Computed values

r²SCAN+rVV10 gives the (100) surface of In2SiS3 [P-1] (ending in In over S) a tensile surface stress averaged over directions of 0.3 N/m.

r2SCAN predicts that the (001) face of Cs2U2O7 (cesium diuranate) [#12] (top layer Cs, then O) has a tensile surface stress averaged over directions of -0.1 N/m.

r2SCAN predicts that a Ti6SiN4(010) slab [#63] (top layer 2 Ti, then Si) has a tensile surface stress averaged over directions of -0.3 N/m.

r2SCAN gives the (110) surface of Sr2GeN2 [P42/mbc] (ending in Ge over Sr) a tensile surface stress averaged over directions of 1.3 N/m.

r2SCAN gives an Ag5PO4Te(001) slab [#129] (top layer Te, then 4 Ag) a tensile surface stress averaged over directions of 0.1 N/m.

r2SCAN gives a HfCu2Te3(20-1) slab [#12] (top layer Te, then Te and Hf) a tensile surface stress averaged over directions of 0.4 N/m.

r²SCAN+rVV10 predicts that a BiCa2(001) slab [#139] (top layer Ca, then Bi) has a tensile surface stress averaged over directions of 0.8 N/m.

r2SCAN gives the (001) face of arsenopyrite (iron sulfarsenide) (top layer As, then S) a tensile surface stress averaged over directions of -0.3 N/m.

r2SCAN predicts that the (40-1) surface of MnNb2Se4 [C2/m] (ending in half a plane of Se over half a plane of Mn, half a plane of Nb, half a plane of Se, half a plane of Se, half a plane of Nb, Se, half a plane of Mn, half a plane of Se and Nb) has a tensile surface stress averaged over directions of 0.5 N/m.

r2SCAN gives the (001) surface of Au2Al [Pnma] (ending in Au over Au and Al) a tensile surface stress averaged over directions of 2.3 N/m.

r2SCAN predicts that a Ga2Ir3Y(10-10) slab [#191] (top layer half a plane of Ir, then Ga) has a tensile surface stress averaged over directions of 1.9 N/m.

r2SCAN gives the (0001) surface of Zr2N2S [P63/mmc] (ending in half a plane of S over Zr) a tensile surface stress averaged over directions of -0.6 N/m.